Computed values

Crystal  Space group  System  Functional  ¹¹B quadrupolar coupling constant C_Q [MHz]  η_EFG  net spin within the atom's Voronoi cell [electrons]  N_p↑ − N_p↓ in the atom's PAW sphere [electrons]
BN  F-43m  N antisite on the B site, charge +1, spin 1/2, about C3v symmetry, nucleus: B with 4 N at 1.54 to 1.63 Å, 3.12 Å from the atom with the most spin, mean of 6 alike  HSE06 hybrid DFT  0.98  0.14  0.002  0.001